{"formula": "free-standing (111) slab of polar orthorhombic (Pca21) ZrO2 with 6 cation layers", "case": "polar axis along c, 1×2 cell, OH⁻ added to the positive face and H⁺ to the negative face, 2 of each per 92 Å² cell", "xc": "r2SCAN+rVV10", "remark": "not checked against measurements", "mean length of the bonds from OH to its 2 coordinating metal ions at the negative polar termination [angstrom]": 2.22, "average net Bader charge of 2-fold cation-coordinated OH at the negative polar surface [e]": -0.71}
{"formula": "a free-standing (011) film of 8 cation layers cut from polar orthorhombic (Pca21) HfO2", "case": "polar axis c, with 3 HF taken up on each face per 37 Å² cell", "xc": "r2SCAN+rVV10", "remark": "not checked against measurements", "mean length of the bonds from OH to its 2 coordinating metal ions at the negative polar termination [angstrom]": 2.13, "average net Bader charge of 2-fold cation-coordinated OH at the negative polar surface [e]": -0.66, "avg. H2O–cation bond length (H2O bound to 1 cation, negative polar face) [angstrom]": 2.26, "mean atoms-in-molecules (AIM) charge of H2O linked to 1 cation on the negatively poled face [e]": 0.07}
{"formula": "slab model of the antipolar orthorhombic Pbca Hf0.5Zr0.5O2 (100) surface (free-standing, 6 cation layers)", "case": "indices in the a, b, c = 10.0, 5.2, 5.1 Å setting, Hf/Zr alternating plane by plane, after adsorption of 1 H2O per side per 27 Å² cell", "xc": "r2SCAN+rVV10", "remark": "not checked against measurements", "average M–OH bond length for surface OH coordinated to 2 cations [angstrom]": 2.10, "average Bader charge per surface OH group with 2 cation neighbors [e]": -0.66}